Relaxed structures from a DFT study of P on C's site at the Si core of the 30° Shockley partial in SiC (F-43m)

They can include metastable forms and reference structures, such as a clean host or a free molecule. Learned potentials proposed many of the starting structures, and made any amorphous part.

The defect in the dipole's cell (C287PSi288, net moment 0.9 μB), relaxed in r2SCAN:
576
Lattice="16.4965 -15.1155 0.7512 15.6266 15.1155 -0.6638 0 0 12.3218" pbc="T T T"
C 9.616 7.211 -0.262
Si 20.336 5.352 -0.17
C 20.32 7.229 -0.174
Si 11.41 7.844 -0.185
Si 22.091 7.861 -0.228
C 11.429 9.743 -0.163
Si 13.271 2.822 -0.093
C 13.223 4.709 -0.144
C 18.569 4.717 -0.129
Si 15.003 5.335 -0.125
C 14.987 7.224 -0.134
Si 16.768 7.85 -0.13
C 16.774 9.737 -0.104
Si 13.23 10.366 -0.103
Si 18.551 10.362 -0.123
C 18.574 12.247 -0.069
Si 11.668 0.297 0.042
C 13.293 12.259 -0.021
Si 15.087 12.899 -0.01
C 9.974 -0.366 0.117
Si 9.989 -2.253 0.231
Si 20.594 -2.184 0.193
C 22.519 -5.337 0.32
Si 8.253 -4.815 0.368
Si 24.311 -4.694 0.398
C 8.274 -2.996 0.363
C 24.324 -2.764 0.371
C 6.463 -5.391 0.454
Si 4.711 -2.235 0.55
Si 26.162 -2.162 0.669
C 4.739 -0.339 0.661
Si 3.054 0.319 0.747
C 31.694 -0.32 0.849
Si 29.944 0.323 0.904
C 3.24 2.21 0.917
C 26.312 -0.277 0.952
Si 5.062 2.818 0.978
Si 26.525 2.903 1.14
C 5.1 4.712 1.061
C 26.545 4.77 1.171
Si 6.907 5.314 1.192
Si 8.711 7.863 1.246
C 7.37 -0.504 1.261
C 8.787 2.141 1.32
C 24.752 2.351 1.253
C 10.528 4.694 1.331
Si 22.991 5.392 1.285
C 22.982 7.257 1.295
Si 10.568 2.803 1.386
Si 21.26 2.861 1.4
C 15.901 4.712 1.423
C 21.23 4.739 1.363
Si 12.315 5.329 1.381
Si 17.674 5.341 1.412
C 12.308 7.222 1.366
C 17.657 7.225 1.404
Si 14.096 7.848 1.405
Si 19.431 7.853 1.377
C 14.111 9.74 1.434
C 19.432 9.732 1.399
Si 15.898 10.368 1.449
C 23.085 -0.305 1.484
Si 19.585 0.328 1.547
C 14.178 2.194 1.47
C 19.508 2.212 1.46
Si 15.946 2.826 1.469
C 15.945 12.259 1.514
Si 17.73 12.895 1.5
C 12.523 -0.328 1.619
C 17.835 -0.315 1.58
Si 9.003 0.266 1.573
Si 14.275 0.309 1.581
Si 24.729 0.533 1.587
C 14.407 -12.899 1.696
Si 16.191 -12.269 1.675
C 16.233 -10.38 1.734
Si 18.02 -9.754 1.746
Si 16.216 -4.718 1.741
C 16.163 -2.834 1.69
Si 12.607 -2.211 1.708
Si 17.925 -2.2 1.686
Si 12.691 -9.733 1.782
C 12.69 -7.855 1.8
C 18.032 -7.864 1.768
Si 14.464 -7.229 1.769
Si 19.819 -7.239 1.804
C 14.444 -5.348 1.756
C 19.809 -5.347 1.783
Si 10.887 -4.734 1.818
Si 21.592 -4.712 1.832
C 10.853 -2.854 1.783
C 21.55 -2.821 1.762
Si 7.362 -2.304 1.843
Si 23.329 -2.157 1.812
C 23.418 -7.889 1.921
Si 9.135 -7.245 1.898
C 9.124 -5.379 1.911
C 25.224 -5.335 1.966
Si 5.578 -4.763 2.009
C 5.592 -2.893 2.039
Si 27.029 -4.729 2.115
Si 5.802 0.272 2.117
C 27.072 -2.833 2.194
Si 28.895 -2.214 2.269
C 2.196 -0.326 2.281
Si 0.451 0.317 2.331
C 29.035 -0.319 2.418
Si 27.302 0.329 2.508
C 5.992 2.152 2.508
C 27.38 2.228 2.647
Si 25.659 5.39 2.732
Si 7.82 2.74 2.784
Si 23.886 2.953 2.821
C 7.816 4.661 2.768
C 23.875 4.803 2.813
Si 9.611 5.313 2.842
C 9.612 7.224 2.809
C 22.157 2.233 2.933
C 13.22 4.705 2.937
Si 20.336 5.358 2.909
C 14.989 7.222 2.947
C 20.321 7.236 2.906
Si 11.407 7.85 2.892
Si 22.093 7.869 2.852
C 11.424 9.75 2.915
Si 22.21 0.342 3.029
C 11.483 2.178 2.967
C 16.85 2.201 3.02
Si 13.265 2.816 2.99
Si 18.609 2.837 2.993
C 18.57 4.72 2.951
Si 15.002 5.333 2.956
Si 16.77 7.851 2.95
C 16.781 9.74 2.976
Si 13.221 10.369 2.975
Si 18.562 10.367 2.957
C 13.267 12.263 3.049
C 18.608 12.258 3.009
C 15.184 -0.321 3.126
C 20.476 -0.306 3.109
Si 11.585 0.298 3.134
Si 16.934 0.315 3.105
Si 15.067 12.898 3.066
C 17.064 -12.903 3.204
Si 18.861 -12.274 3.216
C 13.505 -2.842 3.247
C 18.844 -2.831 3.246
Si 15.262 -2.205 3.216
C 9.791 -0.346 3.218
Si 13.533 -12.262 3.255
C 13.568 -10.374 3.306
C 18.908 -10.383 3.287
Si 20.704 -9.764 3.342
Si 15.348 -9.747 3.284
C 15.354 -7.861 3.305
Si 17.135 -7.234 3.305
C 11.784 -5.358 3.344
C 17.118 -5.347 3.29
Si 13.55 -4.723 3.296
Si 18.897 -4.718 3.305
Si 9.945 -2.221 3.316
Si 20.613 -2.191 3.257
C 10.031 -7.864 3.411
C 20.723 -7.866 3.358
Si 11.802 -7.233 3.352
Si 22.518 -7.242 3.433
C 22.522 -5.33 3.397
C 24.333 -2.751 3.401
C 6.456 -5.373 3.535
Si 8.218 -4.735 3.455
Si 24.318 -4.684 3.466
C 8.18 -2.818 3.455
Si 4.774 -2.243 3.626
Si 26.182 -2.183 3.734
C 4.952 -0.35 3.717
Si 3.154 0.303 3.809
C 31.66 -0.321 3.932
Si 24.77 0.531 3.949
C 26.418 -0.316 4.048
Si 29.913 0.321 3.989
C 3.264 2.198 3.99
Si 5.077 2.808 4.051
C 5.106 4.707 4.134
Si 26.536 2.906 4.221
C 24.779 2.343 4.338
C 26.549 4.772 4.251
Si 6.909 5.313 4.268
Si 8.711 7.865 4.319
C 8.752 2.122 4.418
C 10.521 4.684 4.408
C 21.229 4.739 4.439
Si 22.989 5.394 4.371
C 12.306 7.22 4.443
C 22.981 7.259 4.375
C 14.18 2.194 4.548
C 19.504 2.212 4.536
Si 10.554 2.788 4.471
Si 15.948 2.826 4.549
Si 21.256 2.861 4.472
C 15.902 4.711 4.504
Si 12.312 5.324 4.46
Si 17.674 5.341 4.493
C 17.657 7.224 4.486
Si 14.095 7.847 4.483
Si 19.431 7.851 4.459
C 14.111 9.739 4.509
C 19.429 9.73 4.484
Si 15.899 10.368 4.525
C 23.186 -0.265 4.579
Si 14.279 0.308 4.644
Si 19.571 0.327 4.627
C 15.947 12.259 4.581
Si 17.732 12.896 4.568
C 12.53 -0.331 4.668
C 17.825 -0.316 4.66
C 14.397 -12.9 4.776
Si 16.184 -12.268 4.755
C 16.23 -10.38 4.815
Si 18.018 -9.751 4.826
C 18.032 -7.861 4.849
C 14.443 -5.348 4.838
Si 16.215 -4.719 4.822
C 10.854 -2.86 4.838
C 16.16 -2.835 4.769
C 21.563 -2.807 4.831
Si 12.607 -2.214 4.775
Si 17.921 -2.2 4.758
Si 23.35 -2.135 4.831
Si 8.931 0.258 4.824
Si 12.693 -9.731 4.863
C 12.691 -7.854 4.882
Si 14.465 -7.229 4.85
Si 19.82 -7.236 4.884
C 19.812 -5.342 4.862
Si 10.888 -4.737 4.886
Si 21.597 -4.704 4.904
C 23.419 -7.889 4.999
Si 9.134 -7.247 4.959
C 9.125 -5.383 4.957
C 25.222 -5.334 5.044
Si 5.574 -4.769 5.102
Si 7.339 -2.298 5.105
Si 27.027 -4.73 5.198
C 5.58 -2.902 5.152
C 27.065 -2.834 5.285
C 2.208 -0.324 5.322
Si 28.887 -2.208 5.351
Si 0.458 0.317 5.383
Si 5.724 0.289 5.37
C 29.009 -0.313 5.52
Si 27.254 0.341 5.601
C 5.958 2.175 5.606
C 7.342 -0.492 5.685
C 27.378 2.233 5.731
C 7.81 4.665 5.849
Si 25.655 5.393 5.811
Si 7.801 2.753 5.873
Si 23.892 2.91 5.89
C 23.879 4.78 5.889
Si 9.61 5.306 5.919
C 9.617 7.21 5.879
Si 22.091 7.861 5.933
C 11.499 2.181 6.045
C 22.149 2.247 6.001
C 13.223 4.709 6.017
C 18.569 4.717 6.033
Si 15.003 5.336 6.036
Si 20.336 5.351 5.99
C 14.987 7.224 6.027
C 20.32 7.228 5.987
Si 11.41 7.846 5.97
Si 16.768 7.85 6.031
C 11.429 9.746 5.992
Si 18.551 10.362 6.038
Si 22.226 0.379 6.065
C 16.849 2.199 6.102
Si 13.271 2.822 6.068
Si 18.61 2.834 6.074
C 16.774 9.737 6.057
Si 13.23 10.367 6.05
C 18.574 12.247 6.091
C 13.292 12.261 6.114
Si 15.086 12.899 6.138
C 15.17 -0.32 6.209
C 20.486 -0.298 6.164
Si 11.668 0.297 6.203
Si 16.928 0.313 6.187
C 17.067 -12.903 6.277
Si 13.53 -12.262 6.337
Si 18.864 -12.276 6.289
C 13.497 -2.837 6.329
C 18.832 -2.832 6.316
Si 15.259 -2.205 6.297
Si 20.586 -2.183 6.305
C 9.974 -0.366 6.278
C 13.567 -10.375 6.387
C 18.908 -10.385 6.361
Si 20.706 -9.771 6.418
Si 15.347 -9.748 6.365
C 15.355 -7.862 6.385
C 20.722 -7.871 6.437
Si 11.797 -7.229 6.433
Si 17.135 -7.235 6.385
C 11.776 -5.351 6.425
C 17.118 -5.348 6.37
Si 13.546 -4.72 6.377
Si 18.895 -4.72 6.382
C 24.314 -2.755 6.441
Si 9.989 -2.254 6.393
C 10.022 -7.851 6.491
Si 22.516 -7.25 6.511
C 22.518 -5.336 6.476
Si 8.253 -4.815 6.529
Si 24.307 -4.691 6.538
C 8.274 -2.996 6.524
C 6.463 -5.392 6.615
Si 4.711 -2.235 6.71
Si 26.158 -2.162 6.81
C 4.738 -0.339 6.821
Si 3.053 0.318 6.907
C 31.692 -0.32 7.004
C 26.308 -0.28 7.119
Si 29.941 0.324 7.054
C 3.239 2.208 7.077
Si 5.061 2.815 7.138
C 5.098 4.707 7.222
Si 26.523 2.903 7.293
C 26.544 4.77 7.329
C 7.37 -0.504 7.422
C 24.751 2.347 7.417
Si 6.905 5.306 7.351
Si 22.992 5.39 7.446
Si 8.72 7.831 7.388
C 8.786 2.141 7.48
Si 10.567 2.803 7.545
C 10.527 4.694 7.488
C 21.233 4.734 7.522
Si 12.315 5.329 7.541
C 12.306 7.223 7.525
C 22.983 7.256 7.456
Si 19.431 7.852 7.539
C 23.055 -0.25 7.609
C 14.178 2.194 7.631
C 19.511 2.209 7.619
Si 15.947 2.826 7.63
Si 21.263 2.854 7.556
C 15.901 4.712 7.584
Si 17.674 5.341 7.573
C 17.657 7.225 7.566
Si 14.095 7.849 7.564
C 14.11 9.742 7.592
C 19.431 9.732 7.56
Si 15.898 10.369 7.608
Si 23.188 -2.074 7.721
C 17.838 -0.316 7.739
Si 9.003 0.266 7.734
Si 14.276 0.309 7.743
Si 19.588 0.326 7.701
Si 24.726 0.528 7.747
C 15.942 12.26 7.67
Si 17.729 12.895 7.658
Si 16.19 -12.269 7.834
C 16.166 -2.835 7.849
Si 17.93 -2.201 7.842
C 12.523 -0.327 7.781
C 14.406 -12.899 7.853
C 16.232 -10.381 7.894
Si 18.018 -9.756 7.906
Si 12.691 -9.733 7.941
C 18.03 -7.866 7.929
Si 14.464 -7.23 7.929
C 19.806 -5.35 7.943
C 14.444 -5.348 7.917
Si 16.216 -4.719 7.902
C 10.854 -2.854 7.944
C 21.502 -2.823 7.889
Si 12.608 -2.211 7.869
C 12.69 -7.855 7.96
Si 19.816 -7.244 7.963
Si 10.888 -4.734 7.98
Si 21.586 -4.721 7.979
Si 7.361 -2.305 8.004
C 23.416 -7.899 8.08
Si 9.135 -7.246 8.059
C 9.124 -5.379 8.072
C 25.238 -5.376 8.105
Si 5.577 -4.763 8.171
C 5.591 -2.893 8.2
Si 27.042 -4.737 8.275
C 27.117 -2.831 8.338
Si 5.801 0.271 8.278
Si 28.931 -2.213 8.407
C 2.195 -0.326 8.44
Si 0.45 0.317 8.489
C 29.045 -0.317 8.574
Si 27.322 0.354 8.652
C 5.991 2.15 8.669
C 27.386 2.241 8.801
Si 7.819 2.737 8.944
C 7.815 4.656 8.93
Si 25.66 5.389 8.893
Si 23.888 2.952 8.985
C 23.876 4.801 8.975
Si 9.611 5.305 9.003
C 9.612 7.214 8.971
Si 22.093 7.869 9.013
C 11.482 2.18 9.128
C 22.159 2.234 9.098
C 13.219 4.705 9.098
C 18.571 4.718 9.112
Si 15.001 5.334 9.117
Si 20.338 5.354 9.07
C 14.987 7.224 9.107
C 20.322 7.233 9.067
Si 11.408 7.844 9.054
Si 16.769 7.851 9.111
C 11.427 9.747 9.077
C 16.779 9.741 9.137
Si 13.227 10.37 9.136
Si 18.561 10.367 9.118
Si 22.205 0.349 9.197
C 16.852 2.199 9.181
Si 13.265 2.816 9.151
Si 18.613 2.834 9.155
C 13.275 12.267 9.21
C 18.605 12.259 9.17
Si 15.074 12.899 9.226
C 15.188 -0.321 9.287
C 20.478 -0.305 9.272
Si 11.585 0.299 9.295
Si 16.938 0.313 9.266
C 17.062 -12.904 9.364
Si 13.538 -12.256 9.413
Si 18.858 -12.278 9.376
C 18.903 -10.389 9.447
Si 15.349 -9.745 9.444
C 13.508 -2.841 9.408
C 18.846 -2.832 9.408
Si 15.267 -2.205 9.378
Si 20.608 -2.185 9.419
C 9.79 -0.346 9.378
C 13.569 -10.371 9.466
Si 20.698 -9.776 9.503
C 15.355 -7.86 9.466
C 20.711 -7.882 9.519
Si 11.802 -7.233 9.513
Si 17.135 -7.234 9.466
C 11.785 -5.358 9.505
C 17.119 -5.347 9.451
Si 13.551 -4.722 9.457
Si 18.897 -4.72 9.466
P 24.345 -2.722 9.527
Si 9.945 -2.221 9.477
C 10.031 -7.864 9.572
Si 22.5 -7.279 9.594
C 22.496 -5.371 9.561
Si 24.318 -4.92 9.64
Si 8.218 -4.735 9.616
C 8.18 -2.818 9.616
C 6.456 -5.374 9.696
Si 4.772 -2.244 9.786
Si 26.431 -2.104 9.934
C 4.95 -0.351 9.878
Si 3.152 0.302 9.97
C 31.665 -0.321 10.093
Si 24.78 0.52 10.121
C 26.471 -0.266 10.216
Si 29.921 0.324 10.15
C 3.263 2.196 10.151
Si 5.076 2.804 10.212
C 5.104 4.702 10.295
Si 26.541 2.908 10.383
C 26.551 4.773 10.412
Si 6.907 5.304 10.432
C 24.784 2.337 10.499
Si 22.99 5.394 10.533
C 22.981 7.259 10.536
Si 8.719 7.83 10.5
C 8.752 2.122 10.58
Si 10.553 2.789 10.634
Si 21.258 2.857 10.642
C 10.519 4.685 10.573
C 21.23 4.736 10.603
Si 12.311 5.324 10.622
C 12.304 7.219 10.606
C 17.657 7.224 10.646
Si 14.094 7.847 10.645
Si 19.43 7.851 10.619
C 19.429 9.729 10.644
C 14.18 2.194 10.709
C 19.507 2.21 10.701
Si 15.949 2.825 10.709
C 15.902 4.711 10.664
Si 17.674 5.34 10.653
C 14.11 9.74 10.673
Si 15.899 10.369 10.687
C 15.944 12.26 10.747
Si 17.731 12.896 10.731
C 12.53 -0.33 10.828
C 17.831 -0.316 10.825
C 23.177 -0.237 10.774
Si 14.28 0.308 10.804
Si 19.577 0.326 10.797
C 14.398 -12.897 10.936
Si 16.185 -12.268 10.916
C 16.166 -2.835 10.932
Si 12.608 -2.214 10.936
Si 17.928 -2.2 10.926
C 16.23 -10.379 10.976
Si 18.017 -9.752 10.987
Si 12.695 -9.73 11.024
C 12.692 -7.853 11.043
C 18.03 -7.862 11.01
Si 14.466 -7.228 11.011
Si 19.817 -7.24 11.047
C 14.444 -5.347 10.999
C 19.81 -5.344 11.025
Si 10.889 -4.737 11.046
Si 16.216 -4.718 10.984
C 10.855 -2.859 10.999
C 21.529 -2.812 11.02
Si 8.931 0.258 10.986
Si 9.135 -7.247 11.12
C 9.125 -5.383 11.118
Si 21.594 -4.714 11.08
C 23.417 -7.9 11.163
C 25.234 -5.374 11.233
Si 23.244 -2.067 11.226
Si 5.574 -4.768 11.263
C 5.579 -2.902 11.313
Si 7.338 -2.298 11.266
Si 27.041 -4.741 11.364
C 27.118 -2.837 11.482
Si 28.928 -2.206 11.537
C 2.207 -0.324 11.485
Si 0.459 0.317 11.547
Si 5.723 0.289 11.531
C 29.026 -0.311 11.688
C 7.341 -0.492 11.845
Si 27.281 0.364 11.782
C 5.958 2.174 11.768
C 27.387 2.245 11.898
Si 7.801 2.752 12.036
C 7.81 4.665 12.013
C 23.88 4.781 12.049
Si 25.656 5.392 11.973
Si 23.894 2.911 12.053
Si 9.61 5.306 12.089
C 11.499 2.181 12.206
C 22.151 2.248 12.179
Si 18.61 2.834 12.236
C 20.491 -0.297 12.341
Si 16.928 0.313 12.349
Si 22.233 0.38 12.277
C 16.849 2.199 12.262
C 17.066 -12.903 12.439
C 15.17 -0.32 12.37
Si 13.537 -12.256 12.501
Si 18.864 -12.276 12.451
C 13.571 -10.371 12.549
C 18.908 -10.385 12.522
Si 15.35 -9.745 12.526
C 15.356 -7.86 12.547
Si 17.136 -7.233 12.547
C 17.119 -5.347 12.532
Si 13.546 -4.72 12.538
Si 18.896 -4.719 12.549
C 13.497 -2.837 12.489
C 18.836 -2.831 12.493
Si 15.259 -2.204 12.459
Si 20.706 -9.77 12.58
C 20.722 -7.871 12.598
Si 11.798 -7.229 12.594
C 11.776 -5.351 12.586
C 10.023 -7.851 12.653
Si 22.516 -7.25 12.676
